Simulation summary

compound	symmetry	case	theory	remark	¹⁴N NQCC [MHz]	local spin population from Voronoi analysis [electrons]
α-Al2O3	#167	pair made of chlorine on the oxygen site and nitrogen on the oxygen site, charge +1, spin 1/2, about C1 symmetry, nucleus: N with 4 Al at 1.91 to 2.02 Å, part of the defect and with the most spin	r2SCAN on HSE06 geometries	-	5.67	0.802
β-Si3N4	-	mercury on the silicon site, charge -3, spin 1/2, about Cs symmetry, nucleus: N with 3 Si at 1.74 to 1.75 Å, 3.33 Å from the atom with the most spin, mean of 2 alike	r2SCAN on HSE06 geometries	this charge is never the stable one	-2.40	0.028